When Cu at the Te position in alpha-TeO₂ (#92) (1/16 substitution) is calculated with PBEsol+DMFT, the largest long-lived d-shell local moment in the paramagnetic state is 0.022 μ_B and the largest instantaneous d-shell magnetic moment is 0.393 μ_B.

We ran PBEsol+DMFT on CuF₃ (#12) and found that its largest long-lived d-shell local moment in the paramagnetic state is 1.797 μ_B and its largest instantaneous d-shell magnetic moment is 1.844 μ_B.

When Zn substituting for Cu (4-fold site) in SrCu7O12 (Im-3) (1 in 14) is calculated with PBEsol+DMFT, the largest long-lived d-shell local moment in the paramagnetic state is 0.115 μ_B and the largest instantaneous d-shell magnetic moment is 0.964 μ_B.

We ran PBEsol+DMFT on W₄Mo₄Cr (#69) and found that its largest long-lived d-shell local moment in the paramagnetic state is 0.224 μ_B, its largest instantaneous d-shell magnetic moment is 1.965 μ_B and its quasiparticle mass renormalization is 1.108.

We ran PBEsol+DMFT on Mn at the Cu position (site 2 of 3) in Co₆NiCu₃ (#156) (16.7% Mn doping) and found that its largest long-lived d-shell local moment in the paramagnetic state is 0.919 μ_B and its largest instantaneous d-shell magnetic moment is 2.125 μ_B.

We ran PBEsol+DMFT on a neutral Fe vacancy in Mn4FeGe3 (P-31m) (32-atom cell) and found that its largest long-lived d-shell local moment in the paramagnetic state is 3.137 μ_B and its largest instantaneous d-shell magnetic moment is 3.383 μ_B.

We ran PBEsol+DMFT on HfV2O6 (C2/m) and found that its largest long-lived d-shell local moment in the paramagnetic state is 0.991 μ_B and its largest instantaneous d-shell magnetic moment is 1.578 μ_B.

When KCrS₂ (#160) is calculated with PBEsol+DMFT, the largest long-lived d-shell local moment in the paramagnetic state is 3.146 μ_B and the largest instantaneous d-shell magnetic moment is 3.346 μ_B.

When a neutral Mg vacancy (site 1 of 4) in Mg₇CuO₈ (#123) (supercell of 32 atoms) is calculated with PBEsol+DMFT (remark: doubtful: the result may owe much to the strain of another method's geometry), the largest long-lived d-shell local moment in the paramagnetic state is 0.000 μ_B and the largest instantaneous d-shell magnetic moment is 0.851 μ_B.

When 1T-TiSe2 (P-3m1) is calculated with PBEsol+DMFT, the largest long-lived d-shell local moment in the paramagnetic state is 0.044 μ_B and the largest instantaneous d-shell magnetic moment is 1.469 μ_B.

When the (010) surface of MnZnF4 (P21/c) (9.6 Å film) is calculated with PBEsol+DMFT (remark: not the ground state), the largest long-lived d-shell local moment in the paramagnetic state is 4.922 μ_B and the largest instantaneous d-shell magnetic moment is 4.929 μ_B.

We ran PBEsol+DMFT on VRuIrGa (#216) and found that its largest long-lived d-shell local moment in the paramagnetic state is 0.828 μ_B, its largest instantaneous d-shell magnetic moment is 1.939 μ_B and its quasiparticle mass renormalization is 1.706.

We ran PBEsol+DMFT on the (10-10) surface of MnGe (P6/mmm) (11.6 Å film) and found that its largest long-lived d-shell local moment in the paramagnetic state is 2.542 μ_B and its largest instantaneous d-shell magnetic moment is 2.980 μ_B.

When Al at the Ge position in BaRh₃Ge₂ (#191) (1/12 substitution) is calculated with PBEsol+DMFT, the largest long-lived d-shell local moment in the paramagnetic state is 0.045 μ_B and the largest instantaneous d-shell magnetic moment is 1.119 μ_B.

We ran PBEsol+DMFT on Hf₂NbVN₄ (#8) and found that its largest long-lived d-shell local moment in the paramagnetic state is 0.430 μ_B, its largest instantaneous d-shell magnetic moment is 1.771 μ_B and its quasiparticle mass renormalization is 1.490.

We ran PBEsol+DMFT on Co2Cu4Al (Cm) and found that its largest long-lived d-shell local moment in the paramagnetic state is 0.927 μ_B, its largest instantaneous d-shell magnetic moment is 1.646 μ_B and its quasiparticle mass renormalization is 2.027.

When a (100) film of YMnFeGe₂ (thickness ≈ 8 Å) is calculated with PBEsol+DMFT, the largest long-lived d-shell local moment in the paramagnetic state is 3.102 μ_B and the largest instantaneous d-shell magnetic moment is 3.333 μ_B.

We ran PBEsol+DMFT on the (110) surface of ScNbCo2 (P4/mmm) (4.3 Å film) and found that its largest long-lived d-shell local moment in the paramagnetic state is 0.129 μ_B, its largest instantaneous d-shell magnetic moment is 1.768 μ_B and its quasiparticle mass renormalization is 1.223.

We ran PBEsol+DMFT on Fe₅Co₄Ge (#12) and found that its largest long-lived d-shell local moment in the paramagnetic state is 2.465 μ_B and its largest instantaneous d-shell magnetic moment is 2.709 μ_B.

When Ba2Cu2SO3 (Fmmm) is calculated with PBEsol+DMFT, the largest long-lived d-shell local moment in the paramagnetic state is 0.011 μ_B, the largest instantaneous d-shell magnetic moment is 0.406 μ_B and the quasiparticle mass renormalization is 1.002.

We ran PBEsol+DMFT on BaVNiP₂ (#119) and found that its largest long-lived d-shell local moment in the paramagnetic state is 0.803 μ_B, its largest instantaneous d-shell magnetic moment is 2.011 μ_B and its quasiparticle mass renormalization is 1.757.

We ran PBEsol+DMFT on Ge at the Ni position in perovskite LaNiO₃ (#167) (1/8 substitution) and found that its largest long-lived d-shell local moment in the paramagnetic state is 1.518 μ_B and its largest instantaneous d-shell magnetic moment is 1.690 μ_B.

When a (010) slab of orthorhombic MnNiGe (#62) (5.4 Å thin film) is calculated with PBEsol+DMFT, the largest long-lived d-shell local moment in the paramagnetic state is 3.769 μ_B and the largest instantaneous d-shell magnetic moment is 3.870 μ_B.

We ran PBEsol+DMFT on Zr at the Co position in full-Heusler Co₂FeSi (1/16 substitution) and found that its largest long-lived d-shell local moment in the paramagnetic state is 2.489 μ_B and its largest instantaneous d-shell magnetic moment is 2.702 μ_B.

We ran PBEsol+DMFT on AlB2-type VB₂ (#191) and found that its largest long-lived d-shell local moment in the paramagnetic state is 0.122 μ_B and its largest instantaneous d-shell magnetic moment is 1.771 μ_B.

We ran PBEsol+DMFT on TaMo2CrN2 (P4mm) and found that its largest long-lived d-shell local moment in the paramagnetic state is 2.340 μ_B and its largest instantaneous d-shell magnetic moment is 2.832 μ_B.

When Nb at the Ti position in ScTiIrCo (#216) (1/8 substitution) is calculated with PBEsol+DMFT, the largest long-lived d-shell local moment in the paramagnetic state is 0.703 μ_B and the largest instantaneous d-shell magnetic moment is 1.741 μ_B.

When neutral antisite Rh on the Ti sublattice (next to 8 Ti) in Ti₅Rh₃ (#229) (supercell of 32 atoms) is calculated with PBEsol+DMFT, the largest long-lived d-shell local moment in the paramagnetic state is 0.386 μ_B and the largest instantaneous d-shell magnetic moment is 1.717 μ_B.

When CoPd₂Ni₂ (#139) is calculated with PBEsol+DMFT, the largest long-lived d-shell local moment in the paramagnetic state is 1.844 μ_B and the largest instantaneous d-shell magnetic moment is 1.968 μ_B.

We ran PBEsol+DMFT on a (110) slab of TiHg (#123) (12.7 Å thin film) and found that its largest long-lived d-shell local moment in the paramagnetic state is 1.203 μ_B, its largest instantaneous d-shell magnetic moment is 2.028 μ_B and its quasiparticle mass renormalization is 1.933.

When Cr at the vanadium position in D022 VAl₃ (#139) (1/9 substitution) is calculated with PBEsol+DMFT, the largest long-lived d-shell local moment in the paramagnetic state is 1.223 μ_B and the largest instantaneous d-shell magnetic moment is 2.245 μ_B.

When Cd at the Mn position in MnNi₃ (#194) (1/6 substitution) is calculated with PBEsol+DMFT, the largest long-lived d-shell local moment in the paramagnetic state is 3.515 μ_B and the largest instantaneous d-shell magnetic moment is 3.681 μ_B.